First-principles data

rev-vdW-DF2//r2SCAN+rVV10 run on (101)-oriented alpha-cristobalite SiO2 with a silanol number of 4.9 OH/nm2 (all single silanols), reaction O-AlMe2* + H2O2 → O-AlMe(OOH)* + CH4 (co-reactant's ligand exchange; following O-H* + AlMe3 → O-AlMe2* + CH4; the grafted Al is bonded to one O and one OH of the surface), 1.63 nm² cell (remark: not checked against measurements) finished: E_ads before reaction (negative = bound) = -0.82 eV, energy of reaction ΔEr (reactants and products both separated) = -1.32 eV, final-state energy with the by-product desorbed, referenced to the isolated reactants (best site found) = -1.77 eV, energy of the adsorbed products relative to the separated reactants, prior to desorption = -1.14 eV